DFT results

Q: What does HSE06 give for the (100) surface of Hf2ZrNbN4 (space group I-4m2) (4.5 Å film) (remark: doubtful: it includes the strain energy of another functional's geometry)?
A: The surface energy is 1.4 J/m².

Task: estimate the PBEsol result for substitutional Nb on the Ta site in Ta4CuTe4Se4 (space group #119) (1 in every 8 substituted).
Answer: substitution energy -0.2 eV

Q: What does PBEsol give for neutral antisite S on the Ge sublattice in Sr4GeS5 (space group #79) (relative to the pure elements, supercell of 40 atoms)?
A: The formation energy is 2.1 eV.

Task: estimate the r2SCAN result for a V7Mo2(100) slab (space group #12) (slab thickness = 13.5 Å).
Answer: density of states within about 0.2 eV of the Fermi level 1.210 states/eV per atom

Q: What does HSE06 give for substitutional Sn on the Hf site (site 2 of 3) in Hf3TiS8 (space group #3) (1 in every 6 substituted)?
A: The calculated widest gap near the Fermi level is 0.984 eV and the calculated gap between filled and empty levels is 0.984 eV.

Q: What does HSE12 give for SnGeSe2 (space group Cm)?
A: The calculated widest gap near the Fermi level is 0.508 eV and the calculated gap between filled and empty levels is 0.508 eV.

Task: estimate the HSE06 result for a SrSnF6(001) slab (space group #225) (slab thickness = 4.4 Å).
Answer: surface energy 0.3 J/m²

Task: estimate the optPBE-vdW result for a neutral Mg vacancy in Mg2Ga5 (space group I4/mmm) (28-atom cell, Mg-rich) (remark: doubtful: it includes the strain energy of another functional's geometry).
Answer: formation energy 0.6 eV

Q: What does r2SCAN+rVV10 give for a neutral P vacancy defect (site 6 of 8) in InGa2Al5P8 (space group #6) (simulation box of 32 atoms) (remark: doubtful)?
A: The net spin moment of the cell is 1 μB.

Task: estimate the LDA result for a sheet of β-As2Te3 (space group R-3m) (3 layers) (remark: doubtful: the gap is so narrow that the bands may be inverted).
Answer: hole mass (harmonic mean over directions) 1.803 m_e

Task: estimate the r2SCAN result for YPdAu4 (space group #160).
Answer: density of states within about 0.4 eV of the Fermi level 0.408 states/eV per atom

Q: What does GAM give for the (100) surface of FeSO4 (space group Pmn21) (11.9 Å film) (remark: not the ground state)?
A: The largest spin moment on one atom is 3.656 μB.

Task: estimate the rVV10 result for a sheet of PbSnSe2 (space group R3m) (1 layer) (remark: doubtful).
Answer: ionization potential 5.7 eV

Task: estimate the PBEsol result for Zr2PdGe2 (space group #127).
Answer: lowest optical phonon at the zone centre (negative if imaginary) 78.48 cm⁻¹

Task: estimate the r2SCAN+D3(BJ) result for the (100) surface of Y3Pd2 (space group P4/mbm) (3.8 Å film).
Answer: surface energy 1.5 J/m²

Q: What does HSE06 give for a Ta2Nb5(110) slab (space group #139) (slab thickness = 9.3 Å)?
A: The work function is 4.8 eV.

Task: estimate the HSE06 result for substitutional As on the Ge site (site 2 of 5) in Si6CGe5 (space group #6) (1 in every 20 substituted).
Answer: density of states within about 0.4 eV of the Fermi level 0.067 states/eV per atom

Q: What does PBEsol give for CaLa13Zr2 (space group #38) (near configuration)?
A: The density of states within about 0.4 eV of the Fermi level is 1.488 states/eV per atom.

Task: estimate the WC result for KTlCl2 (space group Fm-3m).
Answer: hole mass (harmonic mean over directions) 1.746 m_e

Task: estimate the optB88-vdW result for a Ba2AlSiP(010) slab (space group #11) (slab thickness = 17.3 Å) (remark: doubtful: it includes the strain energy of another functional's geometry).
Answer: surface energy 0.8 J/m²

Q: What does PET-OMat-S (machine-learned potential) give for Hf2NiC (space group #63)?
A: The bulk modulus is 179 GPa.

Q: What does r2SCAN+SOC give for the (100) surface of Pd3Au (space group I4/mmm) (5.9 Å film)?
A: The work function is 5.1 eV.

Task: estimate the MACE-MPA-0 (machine-learned potential) result for substitutional W on the Zr site in ZrS (zirconium monosulfide) (space group #109) (1 in every 18 substituted).
Answer: substitution energy 3.4 eV

Task: estimate the LDA result for the (010) surface of KNO2 (potassium nitrite) (space group #14) (slab thickness = 14.3 Å).
Answer: ionization potential 5.2 eV